DFT results

Within r2SCAN+rVV10, the Ga2AsP (112) [zincblende (110)]/Cu3TaS4 (110) interface is found to have a work of separation of 0.76 J/m², a shortest distance across of 2.21 Å and an interface dipole of -1.46 eV.
Within r2SCAN with HSE06 band edges, the Bi/Ga2AsP (001) interface (remark: this method failed a lab check: a barrier's change between two contacts on one III–V crystal; this method failed a lab check: a barrier's change between two nitrides or other such compounds on Si or Ge) is found to have an electron barrier of 1.00 eV and a hole barrier of 0.80 eV.
Within r2SCAN with HSE06 band edges, a largely disordered PbSr gate on a-ZrO2, with 7 O/nm² at the interface (remark: a learned potential made the glass; doubtful) is found to have a hole barrier of 3.651 eV.
Within r2SCAN+rVV10, the CdP2 (100)/As2Te3 (001) interface is found to have a work of separation of 0.50 J/m², a shortest distance across of 2.42 Å and an interface dipole of -0.34 eV.
the AlP (110)/Ge (110) heterointerface was studied in DFT-HSE06 (remark: this method missed its lab check), where its conduction offset (film less substrate) equals -0.30 eV.
Pt3Sn(111) on NiSi2(110) (fluorite structure) was studied in r2SCAN+rVV10, where its spacing equals 2.05 Å.
Within r2SCAN+rVV10, the Bi2O2Se (101)/Zn2SnO4 (001) [spinel (100)] interface is found to have a work of separation of 1.09 J/m², a shortest distance across of 1.88 Å and an interface dipole of -0.61 eV.
Within r2SCAN+rVV10, the ZrAl3 (001)/ThCl4 (001) interface is found to have a shortest distance across of 2.68 Å and an interface dipole of 0.24 eV.